DFT results

Formula, System, Method, Remark, "Si 2p3/2 binding energy (referenced to the vacuum level of the adsorbate-free surface, calibrated to one measured line) [eV]", Silicon 2p3/2 core-electron binding energy shift (ΔCEBE) from the same level in the substrate [eV]
bare (100)-oriented silicon surface with asymmetric dimers in a primitive (2×2) pattern, "surface Si atom (bonded to 3 Si, and to O of the adsorbate; 0.5 Å below the adsorbate-free surface's top heavy atom; one of 2 alike) beside intact adsorbed Ti(OMe)4, surface coverage 0.85 nm⁻²", PBEsol ΔSCF on r2SCAN+rVV10 geometries, "its lab check passed, but had no case like this", 105.08, 0.74